First-principles data

1. (POBr3)(P4O9) (space group Cm): r2SCAN+D4 magnetic moment per atom 0.00 μ_B/atom
2. CoZn2Al2 (space group I4/mmm): DFT-r2SCAN (remark: the magnetic order is undecided) magnetic moment per atom 0.08 μ_B/atom